| crystal | system | functional | remark | shortest Hf–Cl bond length [angstrom] | longest Hf–Cl bond length [angstrom] | shortest Hf(adsorbate)–O(surface) bond length [angstrom] | d_max(Hf–O) to the surface [angstrom] | vertical distance above the highest heavy atom of the adsorbate-free surface [angstrom] |
|---|---|---|---|---|---|---|---|---|
| α-cristobalite SiO2(101) with 4.9 single silanols per nm² | Hf atom (bonded to 4 Cl, and to 2 O of the surface) of intact adsorbed HfCl4, coverage 0.61 per nm² | r2SCAN+rVV10 | - | 2.30 | 2.41 | 2.29 | 2.49 | 1.2 |
| AlN(10-10) with coadsorbed OH and H, one on each first-layer Al and N atom, respectively | Hf atom (in Cl3Hf; bonded to 3 Cl, and to 2 O of the surface) of the adsorbed product of the step O-H* + HfCl4 → O-HfCl3* + HCl, coverage 1.08 per nm² | r2SCAN+rVV10 | the surface is metastable, as it has a lower form; the product may have lower forms | 2.36 | 2.40 | 1.89 | 2.26 | 1.5 |